crystal	case	functional	remark	Arrhenius activation energy of the reaction from the adsorbed state (250 °C) [eV]	log10 of the rate constant of the reaction from the adsorbed state in s⁻¹ (250 °C)	log10 of the reverse rate constant in s⁻¹ (250 °C)	log10 of the reaction probability per collision (250 °C)
amorphous SiO2 with 4.1 OH per nm²	reaction C5H13O2Si* + H2O → C5H14O3Si + H* at a full inhibitor layer of trimethoxy(propyl)silane (bound by Si(nPr)(OMe)3 + H* → SiC5H13O2* + CH4O; 2.8 per nm²), 1.45 nm² cell, gas at 10 Pa	transition-state theory on rev-vdW-DF2//r2SCAN+rVV10	r2SCAN+rVV10 missed its lab check on layers' densities and losses; one patch of a glass that a learned potential made; the slab has a lower form	1.22	-0.4	5.1	-13.7